DFT results

DFT-HSE06 gives Hg₃SSe₃Te₂Zn₃ (P31m, #157) (remark: doubtful: it includes the strain energy of another functional's geometry) a mixing enthalpy with respect to P3m1 HgZnSSe and P3m1 HgZnTeSe of 0.301 meV/atom.